Simulation summary

BaIn in Cmcm by HSE06 + SOC -> S (undoped, 300 K) 3 uV/K, S (undoped, 600 K) -2 uV/K, S (undoped, 900 K) -10 uV/K